Within DFT-r2SCAN, Ca2IrZn6 (P-3m1, No. 164) is found to have a mean atomic volume of 17.7 Å3/atom. Within DFT-r2SCAN, U4Os7Ge6 (Im-3m, No. 229) is found to have a U 6d projected DOS at the Fermi level (states/eV per U atom) of 0.43, a U 5f projected DOS at the Fermi level (states/eV per U atom) of 2.63, an Os 5d projected DOS at the Fermi level (states/eV per Os atom) of 0.62, a Ge 4s projected DOS at the Fermi level (states/eV per Ge atom) of 0.011 and a Ge 4p projected DOS at the Fermi level (states/eV per Ge atom) of 0.18. Within DFT-HSE06, CuAu-ordered Ga2SbAs (P-4m2) is found to have a calculated E_gap of 0.66 eV. When GaAs0.5Sb0.5 (alloy, F-43m) is measured, the band gap is 0.81 eV. Within r²SCAN+rVV10, YCo (R-3m, No. 166) (remark: metallic, and in good metals electrons carry most of the heat) is found to have a B/G ratio of 2.30, a longitudinal wave velocity of 4.25 km/s, a shear sound velocity of 2.23 km/s, an average acoustic velocity of 2.49 km/s, a Debye temperature (ΘD) of 263 K and a minimum phonon thermal conductivity of 0.61 W/m-K. La3CuGa3Ge2 (P-62m, No. 189) was studied in DFT-r2SCAN, where its magnitude of e²qQ/h at the Cu site equals 8.60 MHz, its highest-frequency Cu NQR line equals 4.30 MHz, its main component Vzz of the EFG tensor at Ga equals -4.65 ×10²¹ V/m², its asymmetry parameter η of the Ga EFG tensor equals 0.76, its magnitude of e²qQ/h at the Ga site equals 19.2 MHz and its highest-frequency Ga NQR line equals 10.5 MHz. ZrTaNb4 (C2/m, No. 12) was studied in DFT-r2SCAN, where its N(EF) with SOC equals 1.57 per eV per atom and its cohesive energy including spin-orbit coupling equals 6.37 eV atom⁻¹. La4Ge2Bi (I-42d) was studied in DFT-r2SCAN, where its density of electronic states at εF equals 0.66 per eV per atom. KThReN4 (P21/m, No. 11) was studied in DFT-r2SCAN, where its DOS effective mass md* of the conduction band equals 1.7 mₑ, its CB effective density of states at room temperature equals 5.4e+19 cm^-3, its spacing of the two lowest CBs equals 0.25 eV, its hole effective mass mh* equals 7.7 mₑ, its hole density-of-states effective mass equals 15 mₑ and its hole effective density of states (Nv) at room temperature equals 1.5e+21 cm^-3. Within r²SCAN+rVV10, CsNpS3 (Pm-3m, No. 221) is found to have a local magnetic moment on Np of 2.39 Bohr magnetons and a local magnetic moment on S of -0.17 Bohr magnetons. Within r²SCAN+rVV10, C16H16Cl2N4O6 (P-1, No. 2) is found to have a number of 2p electrons per nitrogen atom in filled states of 3.4, a band center ε_2p − E_VBM of occupied N states of -5.00 eV, a number of 3p electrons per chlorine atom in filled states of 5.7 and a band center ε_3p − E_VBM of occupied Cl states of -0.59 eV. CsMnInTe3 (C2/c, No. 15) was studied in r²SCAN+rVV10, where its number of 5p electrons per cesium atom in filled states equals 6.0, its band center ε_5p − E_VBM of occupied Cs states equals -8.31 eV, its number of 3d electrons per manganese atom in filled states equals 5.4, its band center ε_3d − E_VBM of occupied Mn states equals -2.60 eV, its number of 5s electrons per indium atom in filled states equals 1.1 and its band center ε_5s − E_VBM of occupied In states equals -5.58 eV. Within r²SCAN+rVV10, MoO2Br2 (molybdenum dibromide dioxide) (Cc, No. 9) is found to have a number of 4d electrons per molybdenum atom in filled states of 3.6, a band center ε_4d − E_VBM of occupied Mo states of -4.47 eV, a number of 2p electrons per oxygen atom in filled states of 4.6, a band center ε_2p − E_VBM of occupied O states of -3.97 eV, a number of 4p electrons per bromine atom in filled states of 5.2 and a band center ε_4p − E_VBM of occupied Br states of -1.30 eV. Within DFT-r2SCAN, BaZnCr2O8 (R-3) is found to have a bulk elastic modulus of 56 GPa. Within DFT-r2SCAN, BaTbIO6 (P312) is found to have an enthalpy of formation of -2.06 eV atom⁻¹. Within DFT-r2SCAN, Y2Pt2S7 (Fd-3m, No. 227) is found to have a cohesive energy including spin-orbit coupling of 4.80 eV atom⁻¹. Rb2Pd3PtO6 (R-3m, No. 166) was studied in r²SCAN shifted to the HSE06 gap, where its long-wavelength index of refraction equals 2.14, its high-frequency dielectric constant ε∞ equals 4.58, its refractive index at a wavelength of 589 nm equals 2.25, its long-wavelength birefringence equals 0.353, its birefringence at 589 nm equals 0.437 and its Abbe number equals 12.